With DFT-PBEsol, we obtain for a neutral vanadium monovacancy in V₂Ba₂O₅ (P4/mmm) (36-atom supercell) (remark: doubtful) a density of states within about 0.4 eV of the Fermi level of 0.399 states/eV per atom, a spin polarisation near the Fermi level of 22.62 %, a net spin moment of the cell of 4.479 μB and a largest spin moment on one atom of 1.295 μB. With DFT-PBEsol, we obtain for a (112̄0) thin film of NiLaSi₂ (film thickness ~8 Å, plane indexed on the ordered lattice, Ce replacing the outermost La atoms) a work function of 3.76 eV. Calculations on Sr2CuNi3Sb4 (P-4m2) with MS-B86bl yield a density of states within about 0.4 eV of the Fermi level of 0.490 states/eV per atom. Calculations on In substituting for Sn (9-fold site) in Sr3Ga2Sn3 (P21/m) (1 in 12) with DFT-PBEsol yield a substitution energy of 0.38 eV. With HISS, we obtain for a neutral Y-on-Sc antisite in Pd₂ScY (Fm3̄m) (32-atom supercell) a density of states within about 0.4 eV of the Fermi level of 0.483 states/eV per atom. Calculations on substitutional H on the O site (site 1 of 2) in ZnSrO₂ (Pna2₁) (1 out of 16) with DFT-HSE06 yield a theoretical gap between filled and empty levels of 0.000 eV. With PBEsol+DMFT, we obtain for the (100) surface of MnCoNi2 (I4/mmm) (6.9 Å film) a largest lasting moment of a d shell in the paramagnet of 3.877 μB and a largest instantaneous moment of a d shell of 3.969 μB. With PET-OMAD-S (machine-learned potential), we obtain for substitutional Cd on the Mg site in Pd₂Mg₄Ca (P4₂/mnm) (1 out of 16) a substitution energy of -0.12 eV. Calculations on a neutral Sn vacancy (site 2 of 2) in Ni3Ag3Sn2 (Pmm2) (32-atom cell) with r2SCAN+rVV10 yield a density of states within about 0.4 eV of the Fermi level of 0.613 states/eV per atom. Calculations on TaHfN₂ (P3̄m1) with DFT-r2SCAN yield a density of states within about 0.2 eV of the Fermi level of 0.394 states/eV per atom and a mean Fermi velocity of 5.029 10⁵ m/s. Calculations on Zn₆Au₂Ca₃Sr (Pm) with DFT-PBEsol yield a theoretical band gap of 0.00 eV. Calculations on CaZn3RuO6 (R-3c) with SevenNet-l3i5 (machine-learned potential) yield a volume of 12.6 Å³ per atom. Calculations on a (112̄0)-oriented SrBaNCl surface (R3m) (15.7 Å thin film) with optB86b-vdW yield an ionization energy of 2.73 eV. Calculations on a neutral Sc vacancy (5-fold site) in Sc5Fe2Cu (Fmmm) (32-atom cell, from the pure elements) with PET-OMat-S (machine-learned potential) yield a formation energy of 1.95 eV. With HSEsol, we obtain for Ga₂SiTe (I4̄2d) a hole mass (harmonic mean over directions) of 0.172 m_e. Calculations on ordered Sn₀.₃Si₀.₇ (Imm2) with DFT-PBEsol yield a density of states within about 0.4 eV of the Fermi level of 0.133 states/eV per atom.